DFT results

Calculations on a B atom occupying a N lattice site in monoclinic YAl3N4 (space group #8) (ordered alloy structure, 2a position with a local environment of 2 Al and 2 Y at distances averaging 1.99 Å, growth conditions minimizing the defect formation energy, μ − μ(element) = -0.57 eV for B and -2.89 eV for N) with r²SCAN with HSE06 band edges (remark: the host itself is unstable; the chemical potentials are unsure; not checked against measurements) yield a formation energy with Fermi level at valence band top (charge +3) of -3.11 eV, a formation energy with Fermi level at valence band top (charge +2) of -2.67 eV, a formation energy with Fermi level at valence band top (charge +1) of -0.32 eV, a formation energy with Fermi level at valence band top (charge 0) of 2.31 eV, a formation energy with Fermi level at valence band top (charge -1) of 5.84 eV and a formation energy with Fermi level at valence band top (charge -2) of 9.97 eV.
Calculations on an interstitial Na atom in rhombohedral PZT 50/50 (Pb2ZrTiO6) (space group #160) (optimal growth conditions for doping, Na at -1.66 eV on a chemical-potential scale where the pure element is 0) with r²SCAN with HSE06 band edges + a polaron self-interaction correction (remark: a lower state may be missing; not checked against measurements) yield a formation energy with Fermi level at valence band top (charge 0) of 3.36 eV.
With r²SCAN+rVV10 with HSE06 band edges, we obtain for a Bi atom occupying a P lattice site in ZB indium phosphide (at the chemical-potential limit giving the lowest formation energy, Δμ(Bi) = -0.08 eV, Δμ(P) = -0.71 eV (elemental references)) (remark: the defect may not keep this charge in a larger cell; not checked against measurements) a formation energy with Fermi level at valence band top (charge +2) of 0.87 eV.
With r²SCAN with HSE06 band edges + a polaron self-interaction correction, we obtain for an As atom occupying a Si lattice site in orthorhombic silicon carbodiimide nitride (Si2CN4) (space group #41) (for atomic reservoirs at Δμ(As) = 0 eV and Δμ(Si) = -2.98 eV, zero being the pure element) (remark: the host itself is unstable; the chemical potentials are unsure; not checked against measurements) a formation energy with Fermi level at valence band top (charge 0) of 2.39 eV.
With r²SCAN with HSE06 band edges + a polaron self-interaction correction, we obtain for Ge on Se's site in zinc-blende ZnSe (space group F-43m) (in the growth that favours it most, with chemical potentials relative to the elements of 0 eV for Ge and -1.7 eV for Se) (remark: not checked against measurements) a formation energy with Fermi level at valence band top (charge -1) of 3.57 eV.
Calculations on an interstitial Mn atom in wurtzite aluminum nitride (optimal growth conditions for doping, Mn at 0 eV on a chemical-potential scale where the pure element is 0) with r²SCAN with HSE06 band edges (remark: a lower state may be missing; an unsure finite-size correction; not checked against measurements) yield a formation energy with Fermi level at valence band top (charge +4) of -0.62 eV and a formation energy with Fermi level at valence band top (charge +3) of -0.32 eV.
With r²SCAN with HSE06 band edges, we obtain for an As atom occupying a Ga lattice site in monoclinic GaAl7N8 (space group #8) (ordered alloy, at the chemical-potential limit that minimizes the defect formation energy, μ_As = -0.64 eV and μ_Ga = -0.27 eV referenced to the elements) (remark: not checked against measurements) a formation energy with Fermi level at valence band top (charge +2) of -1.34 eV, a formation energy with Fermi level at valence band top (charge +1) of 2.06 eV, a formation energy with Fermi level at valence band top (charge 0) of 5.15 eV, a formation energy with Fermi level at valence band top (charge -1) of 9.72 eV, a formation energy with Fermi level at valence band top (charge -2) of 14.35 eV and a formation energy with Fermi level in mid gap of 3.89 eV.
With r²SCAN with HSE06 band edges, we obtain for an interstitial Si atom in anatase titanium dioxide (space group #141) (optimal growth conditions for doping, Si at -1.08 eV on a chemical-potential scale where the pure element is 0) (remark: a lower state may be missing; not checked against measurements) a formation energy with Fermi level at valence band top (charge +4) of -13.47 eV and a formation energy with Fermi level in mid gap of -6.20 eV.
Calculations on Gd on C's site in C (space group Fd-3m) (in the growth that favours it most, with chemical potentials relative to the elements of -1.3 eV for Gd and 0.12 eV for C) with r²SCAN with HSE06 band edges (remark: not converged with the cell's size; an unsure finite-size correction; the guest's 4f shell is frozen; not checked against measurements) yield a formation energy with Fermi level at valence band top (charge +2) of 17.14 eV.
With r²SCAN with HSE06 band edges, we obtain for an interstitial C atom in α-quartz germanium dioxide (space group #152) (optimal growth conditions for doping, C at 0 eV on a chemical-potential scale where the pure element is 0) (remark: a lower state may be missing; an unsure finite-size correction; not converged with the cell's size; not checked against measurements) a formation energy with Fermi level at valence band top (charge +4) of -6.29 eV.
Calculations on Se on O's site in HfO2 (space group Pca21) (on the 4a site with 3 Hf + 1 O neighbours at a mean 2.21 Å, in the growth that favours it most, with chemical potentials relative to the elements of 0 eV for Se and -3.35 eV for O) with r²SCAN with HSE06 band edges (remark: an unsure finite-size correction; not checked against measurements) yield a formation energy with Fermi level at valence band top (charge +4) of -3.06 eV.
Calculations on interstitial Pt in MgO (space group Fm-3m) (in the growth that favours it most, with chemical potentials relative to the elements of 0 eV for Pt) with r²SCAN with HSE06 band edges (remark: a lower state may be missing; an unsure finite-size correction; not checked against measurements) yield a formation energy with Fermi level at valence band top (charge +3) of 4.53 eV and a formation energy with Fermi level at valence band top (charge +2) of 5.28 eV.